{"formula": "BaCrSi4O10", "sg": "P4/ncc", "xc": "r²SCAN+U and HSE06", "static permittivity": 6.3}
{"formula": "BaV6O11", "sg": "Cmcm", "xc": "r²SCAN+U and HSE06", "static permittivity": 21.0}
{"formula": "Rb3Ti2Br9", "sg": "Cmc2_1", "xc": "r²SCAN+U+rVV10 and PBEsol+U", "remark": "has imaginary modes", "static permittivity": 8.1}
{"formula": "Ba6Ni7F26", "sg": "Immm", "xc": "r²SCAN+U and HSE06", "remark": "has imaginary modes", "static permittivity": 9.9}
{"formula": "lutetium digermanate", "sg": "P4_12_12", "xc": "r2SCAN meta-GGA", "static permittivity": 10.8}
{"formula": "Sr2SiSe2S2", "sg": "P2_1/m", "xc": "r²SCAN and r²SCAN+rVV10", "static permittivity": 15.6}
{"formula": "LuY3O6", "sg": "C2", "xc": "r2SCAN meta-GGA", "static permittivity": 12.8}
{"formula": "KNa2GaO3", "sg": "Pnma", "xc": "r2SCAN meta-GGA", "static permittivity": 13.2}
{"formula": "MnPt2O6", "sg": "P-31m", "xc": "r²SCAN and HSE06", "static permittivity": 20.4}
{"formula": "SrAl2Te4", "sg": "I422", "xc": "r²SCAN and r²SCAN+rVV10", "static permittivity": 10.9}
{"formula": "lanthanum orthoborate", "sg": "Pnma", "xc": "r2SCAN meta-GGA", "static permittivity": 14.1, "experiment": "static permittivity 12.5 (ceramic, at microwave frequency)"}
{"formula": "Bi3ScSe6", "sg": "P2_1/m", "xc": "r²SCAN and r²SCAN+rVV10", "static permittivity": 47.5}
{"formula": "CaMgZnF6", "sg": "P-31c", "xc": "r2SCAN meta-GGA", "static permittivity": 6.4}
{"formula": "LiSrGaN2", "sg": "C2/m", "xc": "r2SCAN meta-GGA", "static permittivity": 20.0}
{"formula": "ZnGa2Te2Se2", "sg": "C2", "xc": "r²SCAN and r²SCAN+rVV10", "static permittivity": 10.9}
{"formula": "bismuth sesquioxide", "sg": "P2_1/c", "xc": "r2SCAN meta-GGA", "static permittivity": 46.8, "experiment": "Bi2O3 (α, P21/c): static permittivity 22.5"}
{"formula": "Y4AgBiS8", "sg": "R3m", "xc": "r²SCAN and r²SCAN+rVV10", "static permittivity": 13.4}
{"formula": "CaInGaO4", "sg": "Cmcm", "xc": "r2SCAN meta-GGA", "static permittivity": 12.2}
{"formula": "NaScGe2O6 pyroxene", "xc": "r2SCAN meta-GGA", "static permittivity": 9.3}
{"formula": "C4H14F5N2Sc", "sg": "Ibam", "xc": "r²SCAN and r²SCAN+rVV10", "static permittivity": 6.0}
{"formula": "rhombohedral sodium metaniobate", "sg": "R3c", "xc": "r2SCAN meta-GGA", "static permittivity": 39.2, "experiment": "NaNbO3 (perovskite, Pbcm): static permittivity 350"}
{"formula": "BaNdCuO2(BO3)", "sg": "P4bm", "xc": "r²SCAN and HSE06", "static permittivity": 15.1}
{"formula": "Cu2MgSiS4", "sg": "Pmn21", "xc": "r2SCAN meta-GGA", "static permittivity": 8.0}
{"formula": "Li4(OH)3Br", "sg": "P21/m", "xc": "r2SCAN meta-GGA", "static permittivity": 4.6}